{"formula": "TiHf2Zr3Ge2P", "sg": "Amm2", "xc": "optB86b-vdW", "remark": "doubtful: it includes the strain energy of another functional's geometry", "ΔE_mix vs. P-62m Zr3Ti3Ge2P and P-62m Zr3Hf3Ge2P [meV per atom]": 6.592}
{"formula": "Ti2HfZr3Ge2P", "sg": "Amm2", "xc": "DFT-HSE06", "remark": "doubtful: it includes the strain energy of another functional's geometry", "ΔE_mix vs. P-62m Zr3Ti3Ge2P and P-62m Zr3Hf3Ge2P [meV per atom]": 10.30}